Calculated properties

With r2SCAN with HSE06 band edges, we obtain for a Ti-on-Y substitution (Ti$_{\mathrm{Y}}$) in YAl$_{3}$N$_{4}$ (Cm, no. 8) (ordered alloy, under the most favorable growth conditions for the defect, Δμ_Ti = -1.06 eV and Δμ_Y = -1.08 eV relative to the elemental phases) (remark: the host itself is unstable; the chemical potentials are unsure; not checked against measurements) a formation energy E$_{f}$ of the defect with charge +1 for a Fermi level at the top of the valence band of -3.86 eV and a formation energy with the Fermi level at midgap of -2.00 eV.